Simulation summary

- the Σ43 (335)[1-10] symmetric tilt grain boundary in CsCl-type RhAl: r2SCAN (remark: not checked against measurements) specific grain boundary energy 1.456 J/m2, interfacial excess volume per unit area 0.33 angstrom
- Σ7 (21-30) twin boundary in WC-type TaN: PBEsol (remark: not checked against measurements; a lower structure may exist) interfacial energy of the grain boundary 2.122 J/m2
- asymmetric 35.4° grain boundary (1 -4 1)/(-11 -4 5) (Σ27) in CsCl-type RuAl: r2SCAN (remark: not checked against measurements) specific grain boundary energy 1.78 J/m2
- Σ9 (110)/(-7-78)[1-10] asymmetric tilt grain boundary in bcc W: RPBE (remark: the same calculation in r2SCAN missed its lab check) interfacial energy of the grain boundary 2.613 J/m2
- the Σ9 (221)[1-10] symmetric tilt grain boundary in fcc Ir: PBEsol (remark: the same calculation in r2SCAN missed its lab check) interfacial energy of the grain boundary 1.424 J/m2
- Σ35 (513)[11-2] symmetric tilt grain boundary in CsCl-type NiAl: r2SCAN (remark: not checked against measurements) specific grain boundary energy 1.326 J/m2, interfacial excess volume per unit area 0.38 angstrom
- (11-24)[1-100] symmetric tilt grain boundary in AlB2-type TiB2: r2SCAN (remark: not checked against measurements; a lower structure may exist) specific grain boundary energy 3.534 J/m2, interfacial excess volume per unit area 0.43 angstrom
- (311) twin in C54 TiSi$_2$, cell setting with a < b < c: RPBE (remark: not checked against measurements) interfacial energy of the grain boundary 1.145 J/m2
- Σ37 (750)[001] symmetric tilt grain boundary in bcc Mo: r2SCAN (remark: this method missed its lab check) specific grain boundary energy 1.729 J/m2, interfacial excess volume per unit area 0.17 angstrom
- asymmetric 27.8° grain boundary (2 -8 7)/(-10 4 1) (Σ13) in fluorite PtAl2: r2SCAN (remark: not checked against measurements; may depend on the cell's size) specific grain boundary energy 0.93 J/m2
- Σ29 (423)[11-2] symmetric tilt grain boundary in fluorite CoSi2: RPBE (remark: not checked against measurements; may include another fault beside the boundary; a lower structure may exist) interfacial energy of the grain boundary 1.084 J/m2
- Σ85 (920)[001] symmetric tilt grain boundary in fcc Rh: PBEsol (remark: the same calculation in r2SCAN missed its lab check) interfacial energy of the grain boundary 1.825 J/m2
- the Σ33 (225)[1-10] symmetric tilt grain boundary in diamond-cubic Si: PBEsol (remark: not checked against measurements) interfacial energy of the grain boundary 0.648 J/m2
- Σ53 (6-41)[11-2] symmetric tilt grain boundary in fcc Cu: PBEsol (remark: the same calculation in r2SCAN missed its lab check; may depend on the cell's size) interfacial energy of the grain boundary 0.809 J/m2
- bcc Nb grain boundary (symmetric tilt, Σ19, GB plane (116), rotation axis [1-10]): PBEsol (remark: the same calculation in r2SCAN missed its lab check) interfacial energy of the grain boundary 1.235 J/m2
- the Σ11 (441)/(-2-25)[1-10] asymmetric tilt grain boundary in fcc Al: r2SCAN (remark: this method missed its lab check; a lower structure may exist) specific grain boundary energy 0.535 J/m2, interfacial excess volume per unit area 0.37 angstrom
- Σ7 (41-50)[0001] symmetric tilt grain boundary in hcp Ru: r2SCAN (remark: this method missed its lab check) specific grain boundary energy 2.053 J/m2, interfacial excess volume per unit area 0.29 angstrom
- (30-31) twin interface in WC-type MoP: r2SCAN (remark: not checked against measurements) specific grain boundary energy 1.499 J/m2, interfacial excess volume per unit area 0.30 angstrom
- Σ27 (115)[1-10] symmetric tilt grain boundary in diamond-cubic Ge: PBEsol (remark: not checked against measurements) interfacial energy of the grain boundary 0.363 J/m2
- asymmetric 40.5° grain boundary (5 -14 3)/(-5 -13 6) (Σ23) in bcc Ta: PBEsol (remark: not checked against measurements) specific grain boundary energy 1.41 J/m2
- Σ3 (110)/(114)[1-10] asymmetric tilt grain boundary in L12 Al3Sc: r2SCAN (remark: not checked against measurements; a lower structure may exist) specific grain boundary energy 0.675 J/m2, interfacial excess volume per unit area 0.31 angstrom
- Σ11 (441)/(-2-25)[1-10] asymmetric tilt grain boundary in rock-salt TiN: r2SCAN (remark: not checked against measurements) specific grain boundary energy 2.513 J/m2, interfacial excess volume per unit area 0.57 angstrom
- (501)[010] symmetric tilt grain boundary in θ-CuAl2: r2SCAN (remark: not checked against measurements; may include another fault beside the boundary) specific grain boundary energy 0.431 J/m2, interfacial excess volume per unit area -0.05 angstrom
- hcp Hf (20-21)[1-210] symmetric tilt grain boundary: RPBE (remark: the same calculation in r2SCAN missed its lab check) interfacial energy of the grain boundary 0.563 J/m2
- Σ3 (110)//(114) asymmetric [1-10] tilt grain boundary in cubic diamond C: PBEsol (remark: not checked against measurements; may depend on the cell's size) interfacial energy of the grain boundary 2.474 J/m2
- Σ5 (001) twist grain boundary in rock-salt TaC: r2SCAN (remark: not checked against measurements) specific grain boundary energy 2.269 J/m2, interfacial excess volume per unit area 0.60 angstrom